DFT results

Compound & Space group & Case & Theory & out-of-plane strain ε$_⊥$ for the (0001) orientation [%] \\
\hline
Co$_5$Ir$_2$Pt$_3$ & P3m1, trigonal & (0001) in-plane biaxial strain of +1.5% & DFT (r2SCAN) & -1.327 \\
Hg4Se3Te & R3m & +2% biaxial strain in the (0001) plane & DFT (r2SCAN) & -1.702 \\
Cl$_6$KNa$_2$Y & R3, rhombohedral & (0001) in-plane biaxial strain of -1.5% & hybrid DFT (HSE06) & 1.488 \\
N$_4$Ta$_2$VW & P3m1, trigonal & (0001) in-plane biaxial strain of -3.6% & DFT (r2SCAN) & 1.627 \\
AuPt$_2$Sr$_6$ & P$\bar{3}$1m, trigonal & (0001) in-plane biaxial strain of +1.2% & DFT (r2SCAN) & -1.076 \\
Hf$_2$N$_4$Zr$_3$ & P$\bar{3}$m1, trigonal & (0001) in-plane biaxial strain of +1.5% & DFT (r2SCAN) & -1.071 \\
AuPd$_2$Te$_6$ & P$\bar{3}$1m, trigonal & (0001) in-plane biaxial strain of +2.4% & DFT (r2SCAN) & -2.742 \\
Tl3AsS3 & R3m & +1.6% biaxial strain in the (0001) plane & DFT-PBEsol & -1.816 \\
HfN$_2$SiZr$_4$ & P$\bar{6}$m2, hexagonal & (0001) in-plane biaxial strain of -1.2% & DFT (r2SCAN) & 0.795 \\
nickeline (nickel monoarsenide) & P6$_3$/mmc, hexagonal & (0001) in-plane biaxial strain of +0.75% & DFT (r2SCAN) & -0.620 \\
BaLuO$_8$P$_2$ & P$\bar{3}$m1, trigonal & (0001) in-plane biaxial strain of -2% & DFT (r2SCAN) & 1.910 \\
PtCu3Al6 & P3m1 & -1.2% biaxial strain in the (0001) plane & DFT (r2SCAN) & 0.561 \\